Simulation summary

mBEEF run on Nb3V2N5 (niobium vanadium nitride) (space group P-6m2), neutral point defect v_N (next to 3 Nb and 3 V), 40-atom cell finished: density of states within about 0.4 eV of the Fermi level = 0.279 states/eV per atom